First-principles data

Task: estimate the r2SCAN result for Mg₆MnAs₂ (space group No. 143).
Answer: density of states within about 0.4 eV of the Fermi energy 0.434 states/eV per atom, spin polarization around the Fermi energy -19.21 % and maximum atom-resolved spin moment 4.036 μB

Q: What does PBEsol give for MnFe₃Ni₁₂ (space group No. 123) (uniaxial [110] strain of +1%, laterally clamped)?
A: The density of states within about 0.4 eV of the Fermi energy is 0.843 states/eV per atom, the spin polarization around the Fermi energy is -39.36 %, the maximum atom-resolved spin moment is 3.239 μB, the strain energy is 1.270 meV atom⁻¹ and the σ (uniaxial, tension positive) is 3.764 GPa.

Q: What does r2SCAN give for Sr6LiMgIn4 (space group C2/m) (-1.5% uniaxial strain along [100], other dimensions held)?
A: The density of states within about 0.4 eV of the Fermi energy is 0.666 states/eV per atom.

Task: estimate the SCAN+rVV10 result for Fe₃In₄ (space group No. 12) (at a pressure of 16 GPa).
Answer: density of states within about 0.4 eV of the Fermi energy 0.545 states/eV per atom and maximum atom-resolved spin moment 2.304 μB